Computed values

tetragonal CuAlF2Cl2 (P4mm, #99) was studied in PBE+D3(BJ), where its electron effective mass equals 0.34 m_0.

Within GLLB-SC, a sheet of WMoTe4 (+0.8% biaxial strain in its plane) is found to have an electron effective mass of 0.36 m_0.

A two-dimensional structure of CdI2 (cadmium iodide) (+1% biaxial strain in its plane) was studied in LDA, where its electron effective mass equals 0.43 m_0.

monoclinic MgCd2Zn3O6 (magnesium cadmium zinc oxide) (Cm, #8) was studied in mBJ, where its electron effective mass equals 0.35 m_0.

Experimentally, BaO (phase not stated) at ambient pressure has an electron mass of 0.59 m_e (600 K, Hall mobility). Within GGA-PBEsol, rock-salt BaO (Fm-3m) (at 4 GPa) is found to have an electron effective mass of 0.46 m_0.

Cu2InGaO4 (P-3m1) (-1% uniaxial strain along [0001]) was studied in GGA-PBEsol, where its electron effective mass equals 0.48 m_0.

Within r²SCAN, orthorhombic Cs2PbZnBr6 (cesium lead zinc bromide) (Pmm2, #25) is found to have an electron effective mass of 0.30 m_0.

Within r²SCAN, orthorhombic Pb2ZrTiO6 (PZT 50/50) (Pmm2, #25) (remark: doubtful) is found to have an electron effective mass of 1.25 m_0.

Experiment gives SiO2 (amorphous) an electron mass of 0.5 m_e (film, tunnelling effective mass, thermally grown thin oxide, Fowler-Nordheim tunnelling). stishovite (SiO2) (P42/mnm) (at 8 GPa) was studied in PBE+D3(BJ), where its electron effective mass equals 0.45 m_0.

Within GGA-PBE, PbAs2S4 (Pnma) (at 2 GPa) is found to have an electron effective mass of 0.25 m_0.

monoclinic In3Ga2AlN6 (indium gallium aluminum nitride) (Cm, #8) (-0.5% uniaxial strain along [001]) was studied in LDA, where its electron effective mass equals 0.08 m_0.

Within GGA-PBE, orthorhombic HfTiO4 (hafnium titanate) (Pmn21, #31) (at 4 GPa) (remark: doubtful) is found to have an electron effective mass of 1.64 m_0.